HSE06 gives Li3BiMnO6 (C2, No. 5) a calculated lowest direct bandgap of 3.64 eV and a bandgap calculated with spin–orbit coupling (SOC) of 3.60 eV.

HSE06 predicts that Tl4TeSe (P21/m) has a calculated lowest direct bandgap of 1.02 eV, a bandgap calculated with spin–orbit coupling (SOC) of 0.54 eV and a calculated minimum direct band gap with spin-orbit coupling of 0.84 eV.

r2SCAN+rVV10 predicts that BaScTe3 (C2/m, No. 12) has a calculated lowest direct bandgap of 1.39 eV and a bandgap calculated with spin–orbit coupling (SOC) of 1.06 eV.

r2SCAN+rVV10 gives RbBePuSe3 (P21/m, No. 11) a calculated lowest direct bandgap of 0.76 eV and a bandgap calculated with spin–orbit coupling (SOC) of 0.63 eV.

HSE06 gives K2NpCl6 (C2/m, No. 12) a calculated lowest direct bandgap of 3.62 eV.

HSE06 gives SrCo(SeO4)2 (R-3, No. 148) a calculated lowest direct bandgap of 4.50 eV.

HSE06 predicts that IrN2Cl4 (P-1, No. 2) has a calculated lowest direct bandgap of 1.15 eV.

r2SCAN predicts that TlCd2SbO6 (R3, No. 146) has a calculated lowest direct bandgap of 0.63 eV and a bandgap calculated with spin–orbit coupling (SOC) of 0.57 eV.

HSE06 predicts that RbCuPu2S4 (Cmcm, No. 63) has a calculated lowest direct bandgap of 1.52 eV.

HSE06 gives CaY2Se4 (Imma) a calculated lowest direct bandgap of 1.87 eV and a bandgap calculated with spin–orbit coupling (SOC) of 1.77 eV.

HSE06 predicts that Sr4AsCl5 (C2/m, No. 12) has a calculated lowest direct bandgap of 2.91 eV and a bandgap calculated with spin–orbit coupling (SOC) of 2.88 eV.

HSE06 gives C6H8Cl2N2O2Zn (Pc, No. 7) a calculated lowest direct bandgap of 5.84 eV and a bandgap calculated with spin–orbit coupling (SOC) of 5.84 eV.

HSE06 gives ordered InI0.25Cl0.75 (Cmmm, No. 65) a calculated lowest direct bandgap of 1.40 eV, a bandgap calculated with spin–orbit coupling (SOC) of 1.35 eV and a calculated minimum direct band gap with spin-orbit coupling of 1.35 eV.

r2SCAN+rVV10 gives Na2Sn3I8 (C2/m, No. 12) a calculated lowest direct bandgap of 2.45 eV and a bandgap calculated with spin–orbit coupling (SOC) of 2.28 eV.

HSE06 gives C7H10N2O2 (P-1, No. 2) a calculated lowest direct bandgap of 4.52 eV and a bandgap calculated with spin–orbit coupling (SOC) of 4.48 eV.

HSE06 predicts that Ba2LaWO6 (P21/c, No. 14) has a calculated lowest direct bandgap of 1.04 eV.

HSE06 predicts that Na2Gd2MgSi4O12F2 (P21/c, No. 14) has a calculated lowest direct bandgap of 6.91 eV.

r2SCAN+U predicts that TlCrO3 (Pnma, No. 62) has a calculated lowest direct bandgap of 0.73 eV and a bandgap calculated with spin–orbit coupling (SOC) of 0.50 eV.

HSE06 gives Rb2YbMgBi2 (P-4m2, No. 115) a calculated lowest direct bandgap of 1.09 eV, a bandgap calculated with spin–orbit coupling (SOC) of 0.61 eV and a calculated minimum direct band gap with spin-orbit coupling of 0.65 eV.

HSE06 gives BaCdZn2F8 (P-1, No. 2) a calculated lowest direct bandgap of 6.35 eV and a bandgap calculated with spin–orbit coupling (SOC) of 6.09 eV.

HSE06 gives TbBiCl6 (C2, No. 5) (remark: 4f levels left out) a calculated lowest direct bandgap of 5.10 eV.

HSE06 gives TlPm(SeO3)2 (C2/c, No. 15) (remark: 4f levels left out) a calculated lowest direct bandgap of 4.83 eV, a bandgap calculated with spin–orbit coupling (SOC) of 4.73 eV and a calculated minimum direct band gap with spin-orbit coupling of 4.75 eV.

HSE06 predicts that C16H14N6O (P-1) has a calculated lowest direct bandgap of 4.85 eV and a bandgap calculated with spin–orbit coupling (SOC) of 4.81 eV.

HSE06 gives Na2TlPuBr8 (P2/m, No. 10) a calculated lowest direct bandgap of 1.69 eV.